hydroxylated wurtzite ZnO(0001), with 5.6 bridging OH per nm², surface Zn atom (bonded to 3 O, and to O of the adsorbate; 1.2 Å below the adsorbate-free surface's top heavy atom; one of 2 alike) beside intact adsorbed HCOOH, coverage 0.92 per nm²; r2SCAN ΔSCF on r2SCAN+rVV10 geometries (remark: the slab has an unscreened polarization field; the slab's own field lowers the top's lines by roughly 0.2 eV against the substrate's; its calibration, in a metal, may not carry over; at best metastable, as a reacted form is lower; a bond of the surface opens); core-level Zn 2p3/2 binding energy (from the vacuum level of the adsorbate-free surface, calibrated to one measured line) 1024.30 eV